Computed values

Calculations on ordered Sn0.5Ge0.5S0.25Te0.75 in R3m (biaxially strained by -1.5% in the (0001) plane) with r2SCAN yield a strain-induced change in total energy of 3.087 meV atom⁻¹ and a mean biaxial stress (tension positive) of -1.134 GPa.

Calculations on Cu2S4SiSr in I-42m (biaxially strained by +3.6% in the (001) plane) with r²SCAN+D3(BJ)-ATM yield a strain-induced change in total energy of 14.59 meV atom⁻¹ and a mean biaxial stress (tension positive) of 3.482 GPa.

Calculations on ordered Ba0.5Sr0.5HfO3 in R3 ([0001]–[11-20] shear strain: +2.25%) with r2SCAN yield a strain-induced change in total energy of 1.077 meV atom⁻¹ and a shearing stress of 0.996 GPa.

With PBEsol, we obtain for AsB2N in P-4m2 (+1.5% (001) biaxial strain, out-of-plane dimension fixed) a strain-induced change in total energy of 5.803 meV atom⁻¹ and a mean biaxial stress (tension positive) of 6.973 GPa.

With r²SCAN+SOC, we obtain for the zinc cadmium indium sulfide Zn3Cd2In2S8 in F222 (-3.6% (001) biaxial strain, out-of-plane dimension fixed) a strain-induced change in total energy of 24.46 meV atom⁻¹ and a mean biaxial stress (tension positive) of -5.092 GPa.

With PBEsol+D3(BJ), we obtain for ordered Ge0.5Si0.5C in P-4m2 (biaxially strained by +2.4% in the (001) plane) a strain-induced change in total energy of 14.91 meV atom⁻¹ and a mean biaxial stress (tension positive) of 8.835 GPa.

Calculations on Na2TlNbO4 in I-42m (-2% biaxial strain in the (001) plane) with GAM yield a strain-induced change in total energy of 1.594 meV atom⁻¹ and a mean biaxial stress (tension positive) of -0.731 GPa.

Calculations on the calcium aluminum oxide CaAl2O4 in P21/m (biaxially strained by +1.6% in the (001) plane) with rigid-ion Morse (force field) yield a strain-induced change in total energy of 6.184 meV atom⁻¹ and a mean biaxial stress (tension positive) of 5.934 GPa.

Calculations on CdPb6STe6 in R3m (biaxially strained by -0.75% in the (0001) plane) with r2SCAN yield a strain-induced change in total energy of 0.768 meV atom⁻¹ and a mean biaxial stress (tension positive) of -0.508 GPa.

Calculations on ordered Mg0.5Zn0.5O in P3m1 (uniaxial strain ε = +1.5% along [0001]) with r2SCAN yield a strain-induced change in total energy of 0.887 meV atom⁻¹ and an axial stress under uniaxial loading (tensile positive) of 1.940 GPa.

With HSE12, we obtain for Ti2Sn in P63/mmc (-3% biaxial strain in the (0001) plane) a strain-induced change in total energy of 37.47 meV atom⁻¹ and a mean biaxial stress (tension positive) of -11.92 GPa.

Calculations on the potassium sodium iridium hydride K2NaIrH6 in Fm-3m (+1.6% (110) biaxial strain, out-of-plane dimension fixed) with PET-MAD-S 1.6 (machine-learned potential) yield a strain-induced change in total energy of 1.595 meV atom⁻¹ and a mean biaxial stress (tension positive) of 1.167 GPa.